Simulation summary

* CdMgMoWO8 in P2: LDA energy of mixing from CdMgW2O8 and CdMgMo2O8 in the P2 structure 1.619 meV/atom